Simulation summary

a vacuum-separated HfO2 (110) slab containing 7 cation layers and constructed from the monoclinic structure (space group P21/c) (bare) was studied in one-shot HSE06 on r2SCAN+rVV10 orbitals and geometries (remark: not checked against measurements; the k-mesh can miss a band edge), where its E_vac − E_CBM(bulk) at the surface with the higher vacuum level equals 1.25 eV and its electron affinity χ of the lower-E_vac face, referenced to the bulk conduction band minimum equals 1.19 eV.
a free-standing (001) film of 6 cation layers cut from polar orthorhombic (Pca21) Hf0.5Zr0.5O2 (polar axis c, Hf and Zr in alternate planes, with 3 H2O taken up on each face and 1 × (H⁺ taken off on the positive face and H⁺ added on the negative face) per 26 Å² cell) was studied in HSE06 on r2SCAN+rVV10 geometries (remark: not checked against measurements; some molecules are loosely bound and turn easily; sensitive to the arrangement of H; the k-mesh can miss a band edge), where its electron affinity of the P+ face measured from the bulk E_C equals 1.42 eV and its electron affinity χ of the negatively poled surface, referenced to the bulk conduction band minimum equals 0.36 eV.